First-principles data

Cu [Fm-3m], P-S pair (P on Cu's site and S on Cu's site), 108-site supercell | RPBE on rescaled r²SCAN geometries (remark: not checked against measurements; the two sharing one site, which wasn't tried, may be lower; only an order of magnitude, with no vibrational entropy) | log10 of the equilibrium association constant K = [XY]/([X][Y]) in dilute solution at 100 °C (pair and free-solute concentrations per host atom) 3.3 | log10 of the equilibrium association constant K = [XY]/([X][Y]) in dilute solution at 400 °C (pair and free-solute concentrations per host atom) 2.3